HSE06-D3(BJ)//r²SCAN+rVV10 with a ωB97M-V cluster correction predicts that the reaction SiH3Cl(g) → SiH2Cl* + H* (dissociative adsorption) at the two atoms of the upper terrace's last dimer (bare Si and bare Si) on otherwise H-covered Si(001)-2×1 with rebonded SB steps (4.73 nm² cell) (remark: r2SCAN+rVV10 missed its lab check on barriers) has a ΔE‡ (from the adsorbed state) of 0.32 eV, a transition state energy with respect to the isolated reactants of -0.06 eV, an activation energy for the back reaction of 2.32 eV and an energetic span of the reaction path (largest rise from any state to a later one) of 0.32 eV.
r²SCAN+rVV10 gives the reaction O-H* + AlBr3 → O-AlBr2* + HBr (first ligand exchange) on α-cristobalite SiO2(101) with 4.9 single silanols per nm² (1.63 nm² cell) (remark: this method missed its lab check on barriers; a lower path may exist) an intrinsic activation energy (adsorbed state to transition state) of 0.63 eV, an ETS relative to the separated reactants of -1.07 eV and an activation barrier for the reverse reaction, starting from the adsorbed products of 0.58 eV.